zinc-blende SiGe (F-43m, no. 216), copper at the silicon position, an ordered alloy, charge -2, spin 1/2, about Cs symmetry, nucleus: Ge with 1 Cu at 2.36 Å and 3 Si at 2.38 to 2.41 Å, with the most spin
functional: HSE06
remark: the isotropic part lacks core polarization
⁷³Ge isotropic HF parameter a: -99.7 MHz
b(⁷³Ge) (hyperfine tensor with A∥ = a + 2b): -11.0 MHz

rutile germanium dioxide (P42/mnm, no. 136), nitrogen–hydrogen complex (N_O–H_i), charge +1, spin 1/2, about Cs symmetry, nucleus: Ge with 5 O at 1.87 to 1.89 Å and 1 N at 1.95 Å, 1.95 Å from the atom with the most spin
functional: DD-PBE0 on HSE06 geometries
remark: the isotropic part lacks core polarization
⁷³Ge isotropic HF parameter a: 13.6 MHz
b(⁷³Ge) (hyperfine tensor with A∥ = a + 2b): 0.42 MHz

diamond-cubic Ge (Fd-3m), N on Ge's site, at the measured lattice, charge 0, spin 1/2, about C3v symmetry, nucleus: Ge with 4 Ge at 2.45 to 2.46 Å, 8.26 Å from the atom with the most spin, mean of 6 alike
functional: PBEsol on HSE06 geometries
remark: probably depends on the cell's size; sensitive to the k-mesh; rough, as it's sensitive to the k-mesh; the isotropic part lacks core polarization
⁷³Ge isotropic HF parameter a: -9.62 MHz
b(⁷³Ge) (hyperfine tensor with A∥ = a + 2b): -0.19 MHz

diamond cubic Si (Fd-3m), Ge on Si's site next to interstitial Co, charge +1, spin 1, about C2v symmetry, nucleus: Ge with 4 Si at 2.39 to 2.43 Å and 1 Co at 2.77 Å, part of the defect, 2.77 Å from the atom with the most spin
functional: DD-PBE0 on HSE06 geometries
remark: the isotropic part lacks core polarization
⁷³Ge isotropic HF parameter a: -3.82 MHz
b(⁷³Ge) (hyperfine tensor with A∥ = a + 2b): 0.34 MHz